First-principles data

At the G₀W₀@r²SCAN, with spin-orbit coupling where it matters, at 300 K level, orthorhombic Sr₂CdSbP [Cmc2₁, no. 36] shows a density-of-states mass of the holes by G0W0 of 0.71 mₑ.
At the DFT (LDA) level, orthorhombic TaNiAs [Pnma, no. 62] shows a formation energy of -0.51 eV/atom.